DFT results

| Formula | Symmetry | Case | Functional | E_vac − E_CBM [eV] |
|---|---|---|---|---|
| cadmoindite (In2CdS4) | - | (100)-oriented surface, top layer half a plane of Cd, then 2 S, from the bulk band edges | hybrid DFT (HSE06) | 4.54 |
| GaLiCl4(010) | P21/c, No. 14 | top layer Li, then Cl, from the bulk band edges | hybrid DFT (HSE06) | 2.83 |
| Al5AgS8(100) | F-43m, No. 216 | top layer half a plane of Ag, then 2 S, from the bulk band edges | DFT (r2SCAN) | 3.60 |
| Zn3MgTe4(102) | I-42m, No. 121 | top layer Zn3MgTe4, then Zn3MgTe4, from the bulk band edges | r2SCAN+rVV10 | 3.56 |
| FeSr2SbO6(001) | I4/m, No. 87 | top layer Sr2O2, then FeSbO4, from the bulk band edges | hybrid DFT (HSE06) | 0.94 |
| Ba3ZrSn2O9 | P-3m1 | (10-10) surface, ending in half a plane of O over BaSnO, 2 O and BaZrO, from the bulk band edges | hybrid DFT (HSE06) | 2.70 |
| C24H24Cl6Cu2N4O8(01-1) | P-1, No. 2 | top layer Cl, then HCl, Cl, half a plane of C2H2, CH2 and H, from the bulk band edges | hybrid DFT (HSE06) | 3.13 |
| Ba2LaBiO6 | C2/m | (001) surface, ending in half a plane of La over O, from the bulk band edges | DFT (r2SCAN) | 0.95 |
| laurionite-type BaOHI(101) | - | top layer I, then H, from the bulk band edges | hybrid DFT (HSE06) | 1.30 |
| Co2V2O11Se2(102) | P21/m, No. 11 | top layer O, then O, 3 O, O4Se, Co2V2O2 and Se, from the bulk band edges | r2SCAN+U | 4.71 |
| Zn2Ge3O8(100) | C2/m, No. 12 | top layer Zn, then 4 O, from the bulk band edges | hybrid DFT (HSE06) | 3.22 |
| hexagonal La(OH)3 | P63/m | (11-20) surface, ending in 2 H over O and O, from the bulk band edges | hybrid DFT (HSE06) | 1.04 |
| LiSCN(111) | Pnma, No. 62 | top layer S (out of LiS), then LiN, S, C, C and LiN, from the bulk band edges | DFT (r2SCAN) | 2.13 |
| ZrBaSi2O7(100) | P21/c, No. 14 | top layer O, then O and Si, from the bulk band edges | DFT (r2SCAN) | 1.81 |
| CaAl12O19 | P63/mmc | (10-10) surface, ending in Ca (out of CaAl6O2) over O, half a plane of O, Al6O2 (out of CaAl6O2) and 2 O, from the bulk band edges | DFT (r2SCAN) | 1.27 |
| B2AsP(001) | P-4m2, No. 115 | top layer half a plane of As, then B, from the bulk band edges | DFT (r2SCAN) | 4.24 |